r2SCAN+rVV10 gives wurtzite-type GaN containing Ti at 18.8% of cation sites and charge-balancing cation vacancies at 6.25% of cation sites (stress-free, one quasi-random Ga36Ti9N48 cell) (remark: not checked against measurements) a lattice parameter a of 3.211 Å and a c lattice parameter of 5.145 Å.
PBEsol gives Ca-substituted polar orthorhombic Hf0.5Zr0.5O2 with Ca on 3.12% of cation sites and 1.56% of the O sites vacant to compensate it ((111) film at +2% biaxial strain, one quasi-random Zr16Hf15CaO63 cell) (remark: not checked against measurements) a lattice parameter a of 5.287 Å, a b of 5.083 Å and a c lattice parameter of 5.106 Å.
r²SCAN predicts that a random zinc-blende ZnSe0.25S0.75 alloy has a lattice parameter a of 5.458 Å, a ⟨d(Se-Zn)⟩ of 2.434 Å and a ⟨d(S-Zn)⟩ of 2.341 Å.
PBEsol predicts that Li+Nb co-substituted rocksalt GaN (cation-site fractions: 8.33% Li, 8.33% Nb) (stress-free, one quasi-random Ga40Li4Nb4N48 cell) (remark: not checked against measurements) has a lattice parameter a of 4.249 Å.
Experimentally, Sr (Im-3m) has a = 4.85 Å (γ, cI2). RPBE predicts that bcc strontium has a lattice parameter a of 4.868 Å.
PBEsol gives ZrO2 (polar orthorhombic, Pca2_1) co-doped with La on 6.25% and Gd on 6.25% of cation sites, with charge-compensating vacancies on 3.12% of the O sublattice (stress-free, one quasi-random Zr28La2Gd2O62 cell) (remark: not checked against measurements; the polar phase is strongly distorted) a lattice parameter a of 5.251 Å, a b of 5.123 Å and a c lattice parameter of 5.157 Å.
LDA predicts that KTaO3 with the perovskite structure ((001) film at 0% biaxial strain, space group Pm-3m, pseudocubic axes a ≤ b) (remark: not checked against measurements) has a lattice parameter a of 3.957 Å, a lattice constant b of 3.957 Å, a unit cell parameter c of 3.957 Å, a cell volume per formula unit of 61.97 Å^3 and an average cation–anion–cation bond angle between linked octahedra of 180.0 °.
RPBE predicts that B19 MoRh (remark: the lattice has imaginary phonons at 295 K in one or more functionals) has a lattice parameter a of 4.4507 Å, a lattice constant b of 2.7666 Å and a unit-cell parameter c of 4.8601 Å.